crystal & method & remark & thermochemical onset at 0 K [eV] \\
\hline
loss of Br⁻ from CoBr$_2$ on gas-phase electron attachment to leave neutral CoBr & B2GP-PLYP-D3(BJ)//ωB97X-D3(BJ) & not checked against measurements; spin-contaminated; an electronic state is unsure & 0.81 \\
the gas-phase ion-pair formation e⁻ + MoF4(NH2) → MoF3(NH2)⁺ + F⁻ + e⁻ & CCSD(T)//ωB97X-D3(BJ) & not checked against measurements; some of this molecule's thresholds have a large triples correction & 9.44 \\